DFT results

r²SCAN predicts that the (10-10) surface of Er6MnBi2 (P-62m) has a surface energy per unit area of 0.90 J m-2.
vdW-DF3-opt2 gives the (0001) surface of 2H-TaSe2 (P63/mmc) a surface energy per unit area of 0.20 J m-2.
r2SCAN+rVV10 gives the (001) facet of GaSn$_2$Bi (I$\bar{4}$2d, No. 122) a surface energy per unit area of 0.61 J m-2.
r²SCAN gives the (101) facet of AlV$_2$O$_4$ (Fd$\bar{3}$m, No. 227) a surface energy per unit area of 2.22 J m-2.
r2SCAN+rVV10 gives the (331) surface of MgCd3S4 (P-43m) a surface energy per unit area of 0.78 J m-2.
r2SCAN+rVV10 gives the (120) facet of Zr$_2$Ga$_3$ (Fdd2, No. 43) a surface energy per unit area of 1.88 J m-2.
r²SCAN predicts that the (310) facet of Hf$_3$NbO (Pm$\bar{3}$m, No. 221) has a surface energy per unit area of 2.12 J m-2.
r2SCAN+rVV10 gives the (001) surface of Ag2SnTe3 (Cc) a surface energy per unit area of 0.41 J m-2.
r²SCAN predicts that the (103) facet of HfNb$_2$C$_2$ (Immm, No. 71) has a surface energy per unit area of 2.19 J m-2.
r²SCAN gives the (010) facet of CrVO4-type indium vanadate a surface energy per unit area of 0.87 J m-2.
r²SCAN gives the (001) surface of ZnSO4 (I-4) a surface energy per unit area of 0.62 J m-2.
r²SCAN predicts that the (10$\bar{1}$) facet of HfTi$_2$O$_6$ (C2/m, No. 12) has a surface energy per unit area of 0.92 J m-2.
r²SCAN predicts that the (100) facet of Mn$_3$Ni$_{12}$Sb (Im$\bar{3}$m, No. 229) has a surface energy per unit area of 2.24 J m-2.
r²SCAN gives the (201) facet of Mg$_4$Ag$_2$Ga$_5$ (P2/m, No. 10) a surface energy per unit area of 0.85 J m-2.
r²SCAN predicts that the (0001) surface of Nb5Si3 (P63/mcm) has a surface energy per unit area of 2.03 J m-2.
r²SCAN predicts that the (20-1) surface of MgZn15Si8O40 (P1) has a surface energy per unit area of 0.72 J m-2.